Computed values

With r2SCAN+rVV10 on rescaled r2SCAN geometries, we obtain for diffusion of interstitial S in CuAl<sub>2</sub> (space group I4/mcm) (remark: not checked against measurements) a migration barrier for diffusion along [001] (without zero-point energy) of 1.27 eV and a migration barrier for diffusion along [001] (with zero-point energy from r2SCAN) of 1.24 eV.